First-principles data

At the DFT (r2SCAN) level, EuAgSeF (space group P4/nmm, #129) shows a shortest Eu–F bond length of 2.50 Å and a shortest Ag–Se bond length of 2.79 Å.
At the hybrid DFT (HSE06) level, Ca2HfTiO6 (space group P21/c, #14) shows an electronic contribution to the dielectric constant of 4.38, a refractive index n of 2.09, a n_max − n_min of 0.011, a reflectance in the transparent region below the gap of 0.125 and an electronic polarizability α_e of 15.1 Å³ per formula unit.
At the r2SCAN and PBEsol+U level, Ba4Nd2Cu2O9 (space group P-4n2, #118) shows a ν of the strongest IR band of 325 cm⁻¹, an intensity of the strongest IR band of 3586 km/mol, an IR intensity summed over all modes of 11457 km/mol and a highest polar LO phonon frequency of 599 cm⁻¹.
According to HSE06 + SOC, α-SnS (space group Pnma, #62) has an intrinsic charge-carrier density (n_i, 600 K) of 5.7e+14 per cm³ and an intrinsic charge-carrier density (n_i, 900 K) of 4.8e+16 per cm³.
At the DFT (r2SCAN) level, La6WO12 (space group R-3, #148) (at 300 K) shows a κ_L of 3.5 W/(m·K), a lattice thermal conductivity κ_pure of isotopically pure material of 3.5 W/(m·K), a phonon thermal conductivity κ_ph in grains of size 100 nm of 2.5 W/(m·K), a lattice contribution to the thermal diffusivity of 1.6 mm²/s, an isochoric heat capacity Cv of 2.15 MJ/(m³ K) and a C_v-weighted anharmonic phonon linewidth as % of frequency of 2.8.
At the DFT (r2SCAN) level, MgGe2O5 (space group P-1, #2) shows a ν of the strongest IR band of 451 cm⁻¹, an intensity of the strongest IR band of 646 km/mol, an IR intensity summed over all modes of 5609 km/mol and a highest polar LO phonon frequency of 873 cm⁻¹.
According to r2SCAN + SOC, electrons in PtSeO3 (space group P21/m) has a thermopower S with 1e+18 carriers/cm³ at 900 K of -795 μV/K, a thermopower S with 1e+19 carriers/cm³ at 900 K of -597 μV/K, a thermopower S with 1e+20 carriers/cm³ at 900 K of -399 μV/K and a thermopower S with 1e+21 carriers/cm³ at 900 K of -209 μV/K.
According to DFT (r2SCAN), Sm2OSeF2 (space group P63/m, #176) (at 600 K) has a phonon frequency at 50% of cumulative κ_lat (grain size 100 nm) of 61 cm⁻¹ and a phonon frequency at 90% of cumulative κ_lat (grain size 100 nm) of 144 cm⁻¹.
At the DFT (r2SCAN) level, CaHfO3 (space group Imma) shows an energy above the convex hull of 25 meV/atom, a cohesive energy E_c of 7.02 eV/atom, a D_calc of 6.88 g cm⁻³ and a heat of formation with spin-orbit effects included of -3.626 eV/atom. Experimentally, CaHfO3 (Pnma) has a formation enthalpy of -3.687 eV/atom (298 K).
According to DFT (r2SCAN), V5Te4 (space group C2/m, #12) (at 300 K) has a κ_L of 6.7 W/(m·K), a lattice thermal conductivity κ_pure of isotopically pure material of 6.8 W/(m·K), a phonon thermal conductivity κ_ph in grains of size 100 nm of 3.9 W/(m·K), a lattice contribution to the thermal diffusivity of 3.8 mm²/s, an isochoric heat capacity Cv of 1.78 MJ/(m³ K) and a C_v-weighted anharmonic phonon linewidth as % of frequency of 0.76.
According to DFT (r2SCAN), MgGaF6 (space group Fm-3m, #225) has an rms atomic displacement of magnesium per Cartesian direction at 298 K of 0.090 Å, an rms atomic displacement of gallium per Cartesian direction at 298 K of 0.085 Å and an rms atomic displacement of fluorine per Cartesian direction at 298 K of 0.158 Å.
At the DFT (r2SCAN) level, LaRh2B2C (space group I4/mmm, #139) shows a vib. free energy (50 K) of 64 meV/atom, a vib. free energy (100 K) of 61 meV/atom, a vib. free energy (200 K) of 50 meV/atom, a vib. free energy (298 K) of 30 meV/atom, a vib. free energy (600 K) of -68 meV/atom and a vib. free energy (1000 K) of -253 meV/atom.
According to DFT (r2SCAN), Bi3InO7 (space group C2221) has an average electronic dielectric constant of 25.90.
At the HSE06 + SOC level, p-type conduction in CaGeSe2 (space group Pm, #6) shows a maximum S²σ/τ at 300 K for abs(S) ≥ 100 μV/K of 4.5 ×10¹⁰ W/(m K² s), a maximum S²σ/τ at 600 K for abs(S) ≥ 100 μV/K of 25 ×10¹⁰ W/(m K² s) and a maximum S²σ/τ at 900 K for abs(S) ≥ 100 μV/K of 53 ×10¹⁰ W/(m K² s).
According to DFT (r2SCAN), Ba3Y2F12 (space group P4/mbm, #127) (at 300 K) has a κ_L of 1.1 W/(m·K), a lattice thermal conductivity κ_pure of isotopically pure material of 1.1 W/(m·K), a phonon thermal conductivity κ_ph in grains of size 100 nm of 1.0 W/(m·K), a lattice contribution to the thermal diffusivity of 0.46 mm²/s, an isochoric heat capacity Cv of 2.36 MJ/(m³ K) and a C_v-weighted anharmonic phonon linewidth as % of frequency of 6.5.
At the r2SCAN + SOC level, AuAsSe (space group Pca21, #29) (remark: The undoped crystal's own electrons and holes change the coefficient by 10 μV/K or more up to 10¹⁹ per cm³ at 600 K and up to 10¹⁹ at 900 K, and the second set's often at heavier doping and lower temperature too. Those values, of which some even have their sign reversed, hang on the gap, and on giving electrons and holes the same relaxation time. r2SCAN usually makes a gap too narrow. HSE06 gives these bands a gap of 0.71 eV) shows an undoped electrical conductivity over relaxation time along the c axis at 300 K of 0.00070 ×10¹⁸ per Ω m s, an undoped electrical conductivity over relaxation time along the c axis at 600 K of 0.14 ×10¹⁸ per Ω m s and an undoped electrical conductivity over relaxation time along the c axis at 900 K of 0.94 ×10¹⁸ per Ω m s.
According to DFT (r2SCAN), CaAu2 (space group Imma, #74) has a percentage change in lattice constant a for a volume change of 1% of 0.22, an axial strain ε_b (%) at a volume strain of 1% of 0.57 and a percentage lattice strain Δc/c at 1% volume dilatation of 0.20.
At the DFT (r2SCAN) level, sternbergite (AgFe2S3) shows a centroid of the Ag-projected phonon DOS of 71 cm⁻¹, a centroid of the Fe-projected phonon DOS of 200 cm⁻¹ and a centroid of the S-projected phonon DOS of 251 cm⁻¹.
At the r2SCAN + SOC level, p-type conduction in SrIr2P2 (space group P3221, #154) (remark: The undoped crystal's own electrons and holes change the coefficient by 10 μV/K or more up to 10¹⁸ per cm³ at 300 K, up to 10²⁰ at 600 K and up to 10²⁰ at 900 K, and the second set's often at heavier doping and lower temperature too. Those values, of which some even have their sign reversed, hang on the gap, and on giving electrons and holes the same relaxation time. r2SCAN usually makes a gap too narrow. HSE06 gives these bands a gap of 0.51 eV) shows a thermopower S with 1e+18 carriers/cm³ at 900 K of -53 μV/K, a thermopower S with 1e+19 carriers/cm³ at 900 K of -41 μV/K, a thermopower S with 1e+20 carriers/cm³ at 900 K of 69 μV/K and a thermopower S with 1e+21 carriers/cm³ at 900 K of 148 μV/K.
According to r2SCAN+U, Ta2MoO6 (space group P-31m, #162) has an rms atomic displacement of tantalum per Cartesian direction at 0 K of 0.028 Å, an rms atomic displacement of molybdenum per Cartesian direction at 0 K of 0.031 Å and an rms atomic displacement of oxygen per Cartesian direction at 0 K of 0.052 Å.
According to DFT (r2SCAN), chalcopyrite ZnSnN2 (remark: signs depend on the cell's orientation) has a d14 of 4.5 pC/N and a d36 of 5.2 pC/N.
At the DFT (r2SCAN) level, BiBO3 (space group P21/c) shows a dimensionless Fröhlich hole–phonon coupling constant of 3.19, a polaron binding energy E_p (holes) of 181 meV, an effective mass of the hole polaron of 2.4 m₀ and a mean polar LO phonon energy of 54 meV.
At the r2SCAN + SOC level, p-type conduction in LiGe2N3 (space group Cmc21, #36) shows a thermopower S with 1e+18 carriers/cm³ at 900 K of 875 μV/K, a thermopower S with 1e+19 carriers/cm³ at 900 K of 676 μV/K, a thermopower S with 1e+20 carriers/cm³ at 900 K of 478 μV/K and a thermopower S with 1e+21 carriers/cm³ at 900 K of 280 μV/K.
At the r2SCAN+rVV10 level, SbN2F5 (space group Immm, #71) shows an energy above the convex hull of 21 meV/atom, a cohesive energy E_c of 3.92 eV/atom, a D_calc of 3.12 g cm⁻³ and a heat of formation with spin-orbit effects included of -1.813 eV/atom.
According to r2SCAN+U, Cs2V4O9 (space group P42/m, #84) (at 600 K) has a κ_L ∥ a (within one 100 nm grain) of 1.2 W/(m·K), a grain-interior phonon thermal conductivity parallel to b at 100 nm grain size of 1.2 W/(m·K) and an intragrain lattice thermal conductivity along c for a grain size of 100 nm of 0.49 W/(m·K).
According to DFT (r2SCAN), Cu2InBS4 (space group I-4, #82) has an average self-force constant of Cu of 60 N/m, an average self-force constant of In of 167 N/m, an average self-force constant of B of 200 N/m and an average self-force constant of S of 184 N/m.
According to DFT (r2SCAN), the silver 3d core state in keutschite (AgCu2AsS4) (reference: silver, in space group 225) has a core-level binding energy referenced to the VBM of 367.83 eV, a BE shift of -0.47 eV, an initial-state core-level shift of -1.14 eV and a final-state contribution to the core-level shift of 0.67 eV.
At the r2SCAN + SOC level, p-type conduction in Ag2ZnScF7 (space group Imm2, #44) (remark: The holes are so heavy that they may hop rather than move in bands, which the calculation assumes) shows a thermopower S with 1e+18 carriers/cm³ at 600 K of 814 μV/K, a thermopower S with 1e+19 carriers/cm³ at 600 K of 615 μV/K, a thermopower S with 1e+20 carriers/cm³ at 600 K of 416 μV/K and a thermopower S with 1e+21 carriers/cm³ at 600 K of 214 μV/K.
At the DFT (r2SCAN) level, MgCr2SnSe6 (space group R3, #146) shows a c_V(298 K) of 0.326 J/(g K).
At the DFT (r2SCAN) level, Cu4SiP8 (space group I41/a, #88) shows a S11 + S12 at 0 K of 7.01 1/TPa, a S13 at 0 K of -2.69 1/TPa and a S33 at 0 K of 7.49 1/TPa.
At the DFT (r2SCAN) level, La2MgNi2 (space group P4/mbm, #127) shows an ω_p (E ∥ a) of 3.1 eV and a plasma energy along the c axis of 3.6 eV.
According to DFT (r2SCAN), LaY3S6 (space group P21/m, #11) (at 300 K) has a phonon frequency at 50% of cumulative κ_lat (grain size 100 nm) of 65 cm⁻¹ and a phonon frequency at 90% of cumulative κ_lat (grain size 100 nm) of 140 cm⁻¹.